First-principles data

CaCdF4 (space group P4/mmm), -0.8% biaxial strain in the (100) plane | GW (G₀W₀@PBEsol) | computed direct band gap: 7.202 eV
ordered Ga$_{0.5}$In$_{0.5}$N (space group #8) | GGA-PBEsol (remark: doubtful) | directionally averaged hole effective mass (harmonic mean): 0.658 m₀